Simulation summary

| crystal | space group | system | theory | result |
|---|---|---|---|---|
| Li₂MnV₃O₈ | P6₃mc, #186 | - | DFT (PBE) | heat of formation -2.22 eV per atom |
| GeSiN2O | Cc | - | DFT (PBEsol) | lattice parameter a 9.148 Å; length of lattice vector b 5.646 Å; lattice parameter c 4.991 Å; calculated density 3.729 g/cc; average nearest-neighbor distance ⟨d_NN⟩ 1.699 Å; conventional-cell β 90.69 degrees |
| LaRh₃Ga₂ | P6/mmm, #191 | (0001) plane strained biaxially by +2% | DFT (PBEsol) | avg. in-plane stress (+ = tension) 3.698 GPa |
| Cu3Ag3Sn2 | Pmm2 | - | DFT (PBEsol) | maximum first-shell bond length around silver 3.012 Å |
| ordered Hf₀.₅Zr₀.₅O₂ | Pc, #7 | (001) plane strained biaxially by +0.5% | DFT (PBEsol) | maximum first-shell bond length around oxygen 2.251 Å; lattice strain perpendicular to the (001) planes -0.351 % |
| TaSiC₂ | P6₃mc, #186 | +3% strain applied along the [1-100] axis | DFT (PBE) | cell volume per atom 12.6 A^3/atom |
| ordered Ga₀.₂₅In₀.₇₅N | Pm, #6 | (001) plane strained biaxially by +2% | GFN1-xTB (tight binding) | cell volume per atom 16.5 A^3/atom |
| In₂Ga₂SSe₃ | P3m1, #156 | +2% biaxial (0001) strain at constant perpendicular cell length | SCAN | average electron effective mass 0.14 m_e |